{"formula": "AgGaS2", "sg": "Pmn21", "xc": "r2SCAN+rVV10", "remark": "doubtful: it includes the strain energy of another functional's geometry", "energy per atom referenced to the I-42d atomic arrangement [meV atom⁻¹]": 109.8}
{"formula": "CuGaS2", "sg": "Amm2", "xc": "DFT (LDA)", "remark": "doubtful: it includes the strain energy of another functional's geometry", "energy per atom referenced to the I-42d atomic arrangement [meV atom⁻¹]": 89.56}
{"formula": "orthorhombic silver indium disulfide", "sg": "Aem2", "xc": "revTPSS", "remark": "doubtful: it includes the strain energy of another functional's geometry", "energy per atom referenced to the I-42d atomic arrangement [meV atom⁻¹]": 38.66}
{"formula": "ZnSiP2", "sg": "Pmm2", "xc": "PET-MAD-S 1.6 (machine-learned potential)", "energy per atom referenced to the I-42d atomic arrangement [meV atom⁻¹]": 41.06}
{"formula": "orthorhombic CGSe", "sg": "Pmn2_1", "xc": "PBE+rVV10L", "remark": "doubtful: it includes the strain energy of another functional's geometry", "energy per atom referenced to the I-42d atomic arrangement [meV atom⁻¹]": 56.19}
{"formula": "orthorhombic In2PAs", "sg": "Pmm2", "xc": "PBE+D3", "remark": "doubtful: it includes the strain energy of another functional's geometry", "energy per atom referenced to the I-42d atomic arrangement [meV atom⁻¹]": 5.426}
{"formula": "orthorhombic copper indium selenide", "sg": "Pmn2_1", "xc": "DFT (PBEsol)", "energy per atom referenced to the I-42d atomic arrangement [meV atom⁻¹]": 50.76}
{"formula": "orthorhombic MgCdSe2", "sg": "Aem2", "xc": "DFT (PBEsol)", "energy per atom referenced to the I-42d atomic arrangement [meV atom⁻¹]": 0.060}
{"formula": "orthorhombic cadmium germanium diarsenide", "sg": "Aem2", "xc": "DFT (PBE)", "energy per atom referenced to the I-42d atomic arrangement [meV atom⁻¹]": 28.54}